{"compound": "reaction Ru(PhEt)(chd)* + O* → Ru(cyclo[C(CH2CH2)CHCHCHCHCH])(chd)* + OH* on Ru(10-15)", "system": "PhEt: ethylbenzene, chd: 1,3-cyclohexadiene", "method": "harmonic transition-state theory on r²SCAN+rVV10//rev-vdW-DF2", "remark": "the same calculation in rev-vdW-DF2 missed its lab check on barriers; a bond is so stretched that an adsorbate may be little more than its pieces; an adsorbate's ring lies on the surface, and has nearly left its metal", "log10(kf/s⁻¹) at 200 °C, per site at unit coverages": -5.2, "log10(kf/s⁻¹) at 300 °C, per site at unit coverages": -2.3, "log10(kf/s⁻¹) at 400 °C, per site at unit coverages": -0.2}
{"compound": "the gas-phase protolysis MoHCl4 + H2 → MoH2Cl3 + HCl", "method": "ωB97M-V//ωB97X-D3(BJ)", "remark": "this method missed its lab check on transition metals' reaction enthalpies", "ΔrH(298 K) [kJ mol⁻¹]": 25.6, "ΔG_rxn (100 °C, 1 bar) [kJ mol⁻¹]": 11.3, "ΔG_rxn (200 °C, 1 bar) [kJ mol⁻¹]": 7.5, "ΔG_rxn (300 °C, 1 bar) [kJ mol⁻¹]": 3.7, "ΔG_rxn (400 °C, 1 bar) [kJ mol⁻¹]": 0.1}